With DFT-r2SCAN, we obtain for a (110) slab of SnPd5 in Cmme, orthorhombic (d_slab = 6.8 Å) a mean nearest-neighbour distance of 2.755 Å, a film thickness t from the outermost nuclear positions of 4.544 Å and a minimum atomic pair distance r_min of 2.730 Å. With DFT-HSE06, we obtain for the (001) surface of NbSn in Cmcm (11.1 Å film) a density of states N(E) averaged over approximately E_F ± 0.2 eV of 0.394 states/eV per atom. With DFT-r2SCAN, we obtain for NbTi5HfN7 in Imm2, orthorhombic a formation energy from the elements of -1.81 eV atom⁻¹. Calculations on a neutral native In interstitial in InZr2S4 in P2/m, monoclinic (28-atom cell, μ_i = μ_i(pure element)) with PET-OMAD-S (machine-learned potential) yield an E_f of 0.16 eV. Calculations on Au5MgAs in P4/mmm, tetragonal with HISS yield a density of states N(E) averaged over approximately E_F ± 0.4 eV of 0.316 states/eV per atom. With DFT-r2SCAN, we obtain for a (100) slab of InCuAg2S4 in I-4, tetragonal (d_slab = 11.2 Å) a mean nearest-neighbour distance of 2.319 Å, a film thickness t from the outermost nuclear positions of 11.83 Å and a minimum atomic pair distance r_min of 2.066 Å. Calculations on a (11-20) slab of ZnHgSeTe in P3m1, trigonal (d_slab = 4.3 Å) with HISS yield an E_vac − E_VBM of 6.31 eV. With DFT-PBEsol, we obtain for an isolated sheet of Pd2Se3 an E_vac − E_CBM of 4.32 eV. With DFT (LDA), we obtain for HgCd2Mg2SeTe4 in C2, monoclinic (remark: doubtful: it includes the strain energy of another functional's geometry) an energy relative to the composition-weighted average of Cd4HgSeTe4 and Mg4HgSeTe4 in their I-4 forms of 1.406 meV/atom. With DFT-r2SCAN, we obtain for Cs2AcBiTe4 in P2/m a density ρ of 5.684 g/cm3, a mean nearest-neighbour distance of 3.393 Å, a lattice constant a of 8.270 Å, a b-axis length of 4.780 Å, a unit-cell edge length c of 9.377 Å and a β (conventional cell) of 107.2 degrees. With DFT-PBEsol, we obtain for Rb2ScAgF6 in R-3 (remark: doubtful: the cell is unstable against strain in DFT) a stiffness matrix element C11 of 49.18 GPa, a stiffness matrix element C12 of 66.64 GPa, a stiffness matrix element C13 of 39.06 GPa, a stiffness matrix element C33 of 55.17 GPa and a stiffness matrix element C44 of 4.33 GPa. Calculations on a (100) slab of Co2TmGe2 in I4/mmm, tetragonal (d_slab = 3.9 Å) with DFT-PBEsol yield a mean nearest-neighbour distance of 2.409 Å, a film thickness t from the outermost nuclear positions of 2.696 Å and a minimum atomic pair distance r_min of 2.329 Å. Calculations on a (10-11) film of Fr2BiF6 (about 8 Å thick (on the ordered crystal's own axes)) with DFT-HSE06 yield a density of states N(E) averaged over approximately E_F ± 0.2 eV of 0.541 states/eV per atom. Calculations on a (110) slab of Zn3AuPt2 in P4/mmm, tetragonal (d_slab = 6.0 Å) with DFT-HSE06 yield an electron work function of 4.65 eV. Calculations on Ir replacing S in gallium monosulfide (GaS) in R-3m, rhombohedral (substituted fraction x = 1/14) with DFT-PBEsol (remark: doubtful: it includes the strain energy of another functional's geometry) yield a ΔE_sub of 4.12 eV. With DFT-PBEsol, we obtain for the (10-10) surface of MoPd3 in R-3m (7.9 Å film) a specific surface energy of 2.23 J/m^2. Calculations on Ni replacing Pt in Pt4Mo in C2/m, monoclinic (substituted fraction x = 1/24) with DFT-HSE06 yield a ΔE_sub of 0.37 eV. Calculations on Ga replacing Cd (site 1 of 2) in Cd3MgTe4 in Pmm2, orthorhombic (substituted fraction x = 1/12) with r2SCAN+rVV10 (remark: doubtful: it includes the strain energy of another functional's geometry) yield a ΔE_sub of 1.22 eV. With DFT (LDA), we obtain for PdRbCsH2 in Cmcm, orthorhombic an energy relative to the composition-weighted average of Cs2PdH2 and Rb2PdH2 in their I4/mmm forms of 5.618 meV/atom. With DFT-PBEsol, we obtain for a (10-11) slab of Pt4Rh in R-3m, rhombohedral (d_slab = 7.1 Å) a density of states N(E) averaged over approximately E_F ± 0.2 eV of 1.719 states/eV per atom. With PBEsol+DMFT, we obtain for In substituting for Pd in B2 MnPd in Pm-3m (1 in 16) (remark: not the ground state) a maximum long-time d-shell magnetic moment in the paramagnetic phase of 3.980 Bohr magnetons and a max. d-shell μ_inst of 4.056 Bohr magnetons. Calculations on a neutral Al vacancy (site 2 of 2) in Al2Ga6AsSb7 in P3m1, trigonal (48-atom supercell) with DFT-r2SCAN (remark: doubtful) yield a total magnetic moment per cell of 0.458 Bohr magnetons and a maximum atom-resolved spin moment of 0.067 Bohr magnetons. With HISS+SOC, we obtain for the (110) surface of AuCu2 in I4/mmm (10.8 Å film) (remark: doubtful: it includes the strain energy of another functional's geometry) a specific surface energy of 1.15 J/m^2. Calculations on a neutral Se antisite on the Te site in Zn4S2SeTe in Pmm2, orthorhombic (32-atom cell, μ_i = μ_i(pure element)) with DFT-r2SCAN yield an E_f of -0.76 eV. With r2SCAN+rVV10, we obtain for a neutral Cl vacancy (site 2 of 2) in dichlorodioxomolybdenum(VI) (MoO2Cl2) in Cc, monoclinic (30-atom supercell) a total magnetic moment per cell of 1 Bohr magnetons. With DFT-HSE06, we obtain for Ba replacing Sr in Sr2H3NO6 in P-62m, hexagonal (substituted fraction x = 1/4) (remark: doubtful: it includes the strain energy of another functional's geometry) a ΔE_sub of 0.20 eV. With r2SCAN+D3(BJ), we obtain for Bi4Se3S5 in Cm, monoclinic an electron band mass of 0.39 m_e. Calculations on a (010) slab of Cd2BeMgTe4 in Cm, monoclinic (d_slab = 11.0 Å) with MS1 yield an E_vac − E_CBM of 3.37 eV. Calculations on a neutral Ca vacancy in ZnCaSi2N4 in I-4, tetragonal (40-atom cell, μ_i = μ_i(pure element)) with DFT-PBEsol yield an E_f of 6.44 eV. With DFT-HSE06, we obtain for the (100) surface of MgZn2Te3 in I-4m2 (4.4 Å film) a theoretical band gap of 3.20 eV. With DFT-r2SCAN, we obtain for a (11-20)-oriented film of LuFrS2 (thickness t ≈ 8 Å (ordered-cell indices), Cs substitution at the outermost Fr sites) a theoretical lowest direct bandgap of 2.785 eV. Calculations on NiMgSi in Pnma, orthorhombic with MS-B86bl yield a density of states N(E) averaged over approximately E_F ± 0.4 eV of 0.360 states/eV per atom.